Computed values

r2SCAN+rVV10 gives BaSe₃ (barium triselenide) in P2₁2₁2, orthorhombic an electron effective mass m* of 0.32 mₑ.
r2SCAN+rVV10 gives Ba₅As₂O₂ in Ima2, orthorhombic an electron effective mass m* of 0.36 mₑ.
r2SCAN gives CuPO₄ in P2₁/c, monoclinic an electron effective mass m* of 2.70 mₑ.
r2SCAN+U predicts that V₂SrO₅ in Pmmn, orthorhombic has an electron effective mass m* of 4.50 mₑ.
r2SCAN+rVV10 predicts that Y6PtI10 in P-1 has an electron effective mass m* of 0.79 mₑ.
r2SCAN+rVV10 predicts that C₃H₁₂N₁₂O₂ in P-1, triclinic has an electron effective mass m* of 7.10 mₑ.
r2SCAN+rVV10 predicts that spinel CdHo₂S₄ has an electron effective mass m* of 0.27 mₑ.
r2SCAN+rVV10 predicts that In₂Rb₂Sb₂O in C2/m, monoclinic has an electron effective mass m* of 0.28 mₑ.
r2SCAN+rVV10 predicts that C₈H₁₈N₂O₄ in P-1, triclinic has an electron effective mass m* of 2.80 mₑ.
r2SCAN predicts that GaPtS in P2₁, monoclinic has an electron effective mass m* of 0.69 mₑ.
r2SCAN gives BaTiO₃ (barium titanate) in C2/m, monoclinic an electron effective mass m* of 3.30 mₑ. In experiments on BaTiO3 (P4mm), the electron mass is 6.5 m_e (n-type).
r2SCAN gives BeK₄O₃ in P-1, triclinic an electron effective mass m* of 0.54 mₑ.
r2SCAN gives Lu2WO6 in P2/c an electron effective mass m* of 4.30 mₑ.
r2SCAN+rVV10 predicts that C₁₇H₁₄O₃ in Cmc2₁, orthorhombic has an electron effective mass m* of 4.80 mₑ.
r2SCAN+rVV10 predicts that BaTh2S5 in P21/c has an electron effective mass m* of 0.88 mₑ.
r2SCAN+rVV10 predicts that MnBa₂As₂ in Ibam, orthorhombic has an electron effective mass m* of 0.45 mₑ.
r2SCAN+rVV10 gives C16H24Mn3N22O10 in P-1 an electron effective mass m* of 18.00 mₑ.
r2SCAN+rVV10 gives Pu₂Br₃F₂ in C2/m, monoclinic an electron effective mass m* of 14.00 mₑ.
r2SCAN+rVV10 gives C28H28N2NiO2S4 in P-1 an electron effective mass m* of 11.00 mₑ.
r2SCAN+rVV10 gives Pu₂URb₃Te₆ in C2/m, monoclinic an electron effective mass m* of 10.00 mₑ.
r2SCAN predicts that AlBiSr₂S₅ in Cmc2₁, orthorhombic has an electron effective mass m* of 0.69 mₑ.
r2SCAN+U predicts that NiCaF₅ in P2₁/c, monoclinic has an electron effective mass m* of 12.00 mₑ.
r2SCAN+rVV10 predicts that CrKP₂Se₅S₂ in C2, monoclinic has an electron effective mass m* of 2.00 mₑ.
r2SCAN+U gives Li3MnTeO6 in C2 an electron effective mass m* of 14.00 mₑ.
r2SCAN gives Cs₂NaMnC₆N₆ in P2₁/c, monoclinic an electron effective mass m* of 19.00 mₑ.
r2SCAN predicts that Co4SnSe8 in F-43m has an electron effective mass m* of 0.30 mₑ.
r2SCAN gives Cd2ScPaO6 in R3 an electron effective mass m* of 0.54 mₑ.
r2SCAN+U predicts that Fe₉O₁₀ in P-1, triclinic has an electron effective mass m* of 35.00 mₑ.
r2SCAN+rVV10 gives C₁₂H₁₅N₃O in P-1, triclinic an electron effective mass m* of 7.50 mₑ.
r2SCAN+rVV10 gives CaSr₅Sb₄ in C2/m, monoclinic an electron effective mass m* of 0.53 mₑ.
r2SCAN gives Sr₂LiIO₆ in C2/m, monoclinic an electron effective mass m* of 0.74 mₑ.
r2SCAN+rVV10 predicts that Y₂LaTl₃Se₆ in C2/m, monoclinic has an electron effective mass m* of 0.97 mₑ.